DFT results

Task: estimate the r²SCAN result for Ti₃Ni₁₃ (P6̄m2).
Answer: net magnetic moment 0.20 μB per atom

Task: estimate the r2SCAN+rVV10 result for InGeSe (R3̄m).
Answer: net magnetic moment 0.00 μB per atom